Simulation summary

DFT (PBEsol) predicts that the Pu3Ga(111) surface [Pm-3m, cubic] (10.3 Å slab) (remark: not the ground state) has a work function of 3.25 eV.
r²SCAN+D3(BJ) gives the Mg6InGa5(010) surface [C2/m, monoclinic] (19.3 Å slab) a work function of 3.81 eV.
Experimentally, VSi2 (P6222) has a work function of 3.2 eV (298 K). r2SCAN meta-GGA predicts that the hexagonal VSi2(11-20) surface (5.3 Å slab) has a work function of 4.37 eV.
r2SCAN meta-GGA gives the (001) surface of Zr6NbRh5 [Immm] (6.9 Å film) a work function of 4.04 eV.
r2SCAN meta-GGA predicts that the CoPd4Al5(101) surface [P4/mmm, tetragonal] (5.8 Å slab) (remark: doubtful) has a work function of 4.20 eV.
r2SCAN meta-GGA gives the (0001) surface of Au3Cu3Ga [P63/m] (9.0 Å film) a work function of 5.05 eV.
r2SCAN meta-GGA predicts that a (110) surface slab of Rb3Bi (ca. 10 Å thick, outermost rubidium exchanged for sodium) (remark: doubtful) has a work function of 3.08 eV.
BLYP predicts that the WRhPt(110) surface [Imm2, orthorhombic] (8.9 Å slab) has a work function of 4.52 eV.
DFT (PBEsol) gives the Y6GaAs2(10-10) surface [P-62m, hexagonal] (6.8 Å slab) a work function of 3.00 eV.
r2SCAN meta-GGA predicts that the UMn4P2(100) surface [P42/mnm, tetragonal] (10.4 Å slab) (remark: doubtful: the cells may be in different spin or electronic states, so their differences needn't come from the stated change) has a work function of 4.54 eV.
r2SCAN meta-GGA predicts that the Co2AgAl3(110) surface [P4/mmm, tetragonal] (4.0 Å slab) (remark: doubtful) has a work function of 4.60 eV.
HSE06 hybrid DFT predicts that the MgSc5Ir4(101) surface [P4/mmm, tetragonal] (12.3 Å slab) has a work function of 3.56 eV.
r2SCAN meta-GGA gives a (001) film of SrIr4Ga2Ge4 (about 9 Å thick (on the ordered crystal's own axes), with Sn for the outermost Ge) a work function of 4.73 eV.
SCAN+rVV10 gives the CaIr2Sn2(110) surface [P4/nmm, tetragonal] (8.7 Å slab) a work function of 4.33 eV.
DFT (PBEsol) gives Br substituting for Se (Br_Se) in a sheet of ordered GeSe0.5Te0.5 (with 11.1% bromine and +0.75% equibiaxial strain in the sheet plane) (remark: doubtful) a work function of 3.41 eV.
r2SCAN meta-GGA predicts that the AuInSn(110) surface [F-43m, cubic] (11.7 Å slab) has a work function of 4.37 eV.
OFR2 predicts that the NbW3Mo(010) surface [Fmm2, orthorhombic] (9.0 Å slab) has a work function of 4.64 eV.
r2SCAN meta-GGA predicts that the (100) surface of Zr6C2N [P42/mnm] (10.8 Å film) has a work function of 2.97 eV.
HSE06 hybrid DFT gives the Pt2Cu13(001) surface [P-1, triclinic] (10.9 Å slab) a work function of 4.56 eV.
optB86b-vdW gives the RhAl3(11-20) surface [P63/mmc, hexagonal] (10.6 Å slab) a work function of 4.65 eV.
SCAN+rVV10 predicts that the AgIn3(11-20) surface [P-6m2, hexagonal] (8.1 Å slab) (remark: doubtful: the cells may differ in a second way, such as a distortion that only some of them made, so their differences needn't come from the stated change) has a work function of 4.12 eV.
vdW-DF3-opt1 gives the NiAs-type PdTe(11-20) surface (6.2 Å slab) a work function of 4.87 eV.
DFT-LDA gives the Hf6GaBi2(10-10) surface [P-62m, hexagonal] (6.6 Å slab) a work function of 4.08 eV.
DFT (PBEsol) gives a (11-20) surface slab of Ta2VC2 (~9 Å thick, indexed on the ordered crystal's axes, outermost Ta replaced by Nb) a work function of 3.55 eV.
BEEF-vdW gives the AuSn5P4(110) surface [I4/mmm, tetragonal] (11.1 Å slab) a work function of 4.66 eV.
HSE03 predicts that a nanosheet of CrMn3Te8 [R-3m, rhombohedral] (N = 2 layers) (remark: doubtful: this k-mesh is coarse for a metal) has a work function of 5.11 eV.
DFT (PBEsol) predicts that the MgYAu2(10-10) surface [P63/mmc, hexagonal] (4.0 Å slab) (remark: doubtful) has a work function of 3.60 eV.
WC predicts that the (110) surface of Nb2CrRu [P4/mmm] (4.4 Å film) has a work function of 4.08 eV.
DFT (PBEsol) gives the TiV2(10-10) surface [P63/mmc, hexagonal] (13.0 Å slab) a work function of 4.11 eV.
DFT (PBEsol) predicts that the GeSb2Te4(10-11) surface [R-3m, rhombohedral] (11.0 Å slab) has a work function of 4.36 eV.
DFT (PBEsol) predicts that the (001) surface of Mg5Pd6Sn [P2/m] (6.6 Å film) has a work function of 4.22 eV.
DFT (PBEsol) gives a (001) surface slab of Sc4TiSb5 (~14 Å thick ({100} of the parent cubic lattice)) a work function of 4.21 eV.